| compound | system | method | remark | result |
|---|---|---|---|---|
| N on O's site with added F near the interface of amorphous Al2O3 on amorphous InGaZnO4 | 2.5 Å into the amorphous InGaZnO4 from interface 1 | HSE | one site in one model; a metastable level; the glass itself may hold the carrier; includes a wider rearrangement of the stack; an unsure charge correction; this method missed its lab check | transition level above valence band of amorphous InGaZnO4 (0/-1) 1.79 eV |
| hydrogen interstitial close to the amorphous SiO<sub>2</sub>/amorphous InGaZnO<sub>4</sub> interface | 6.0 Å inside a-SiO<sub>2</sub> from interface 2, coordinated by 1 O (q = +1) or 1 Si (q = -1) | HSE | one site in one model; one charge is only metastable; its depth differs with its charge; this method missed its lab check | transition level above valence band of amorphous InGaZnO4 (+1/0) 6.20 eV; transition level below conduction band of amorphous InGaZnO4 (+1/0) -3.58 eV; transition level above valence band of amorphous SiO2 (+1/0) 6.96 eV; transition level below conduction band of amorphous SiO2 (+1/0) 0.51 eV; transition level above valence band of amorphous InGaZnO4 (+1/-1) 4.65 eV; transition level below conduction band of amorphous InGaZnO4 (+1/-1) -2.03 eV |